Calculations on the (201) facet of tetragonal Au2CrNbV4 (space group P-4m2) with r2SCAN meta-GGA yield a surface formation energy of 2.2 J m⁻².
Calculations on Ti2Co3CuIn2 (space group Pn-3m) (double counting: fixed, bands: r2scan, kelvin: 600) with r²SCAN+DMFT at 600 K with a fixed double counting, paramagnetic yield an E_g (DMFT, paramagnetic) of 0.0 eV, a largest screened local moment along one axis from paramagnetic DMFT of 0.43 μB and a maximum DMFT instantaneous local moment √⟨m_z²⟩ of 1.58 μB.
Calculations on monoclinic CrNbO5 (space group P21/m) with r²SCAN+U+rVV10 yield a formation enthalpy of -2.3 eV atom⁻¹.
Calculations on monoclinic AsGa5Sc (space group P21/c) with r2SCAN meta-GGA yield an atomic volume of 20 Å3/atom.
Calculations on rhombohedral Ca4O5Ti (space group R-3m) with r²SCAN+U yield a ρ of 3.67 g/cc and an energy above the convex hull of competing phases of 55 meV per atom.
With HSE06 hybrid DFT, we obtain for cubic Si(CN2)2 (silicon dicarbodiimide) (space group Pn-3m) a theoretical E_gap of 5.6 eV.
With r2SCAN meta-GGA, we obtain for Mn2Ga6P (space group P3m1) (remark: the magnetic order is undecided) a largest site-resolved magnetic moment of 4.01 μB, a net magnetization of 0.25 T and an absolute value of the spin polarization at E_F of 28 %.
With r²SCAN+rVV10, we obtain for triclinic As2S3Si3 (space group P1) an atomic volume of 24 Å3/atom.
Calculations on CaMo4Au2 (space group R3m) with r2SCAN meta-GGA yield a formation enthalpy of 0.0 eV atom⁻¹.
Calculations on tetragonal Ba2MnO6Ta (space group I4/mmm) with r²SCAN+U yield a largest site-resolved magnetic moment of 3.33 μB, a net magnetization of 0.00 T and an energy change from FM to the most stable non-FM ordering of -7.8 meV per magnetic atom.
With r2SCAN meta-GGA, we obtain for triclinic O4ScY (space group P-1) an atomic volume of 12 Å3/atom.
Calculations on orthorhombic B3TiVW (space group Pmn21) with r2SCAN meta-GGA yield a G-modulus of 235 GPa and a Young's modulus (Y) of 554 GPa.